{"compound": "InGaZnO4", "space_group": "P2/m", "system": "complex of nitrogen on the oxygen site and hydrogen in an interstitial position, Ga and Zn ordered in rows, charge 0, Cs symmetry", "method": "r2SCAN", "distance H···O (to the nearest acceptor that the defect's H faces) [Å]": 2.049, "bond length N-H (at the defect) [Å]": 1.013, "net spin moment [μB]": 0}
{"compound": "AlBr3/α-cristobalite SiO2(101), single-silanol density 4.9 nm⁻²", "system": "coverage 0.61 per nm², intact", "method": "ωB97M-V//r2SCAN+rVV10", "remark": "the same calculation in r2SCAN+rVV10 missed its lab check; counts from the monomer, though the vapour can be largely dimers", "adsorption energy (negative if bound) [eV]": -1.67}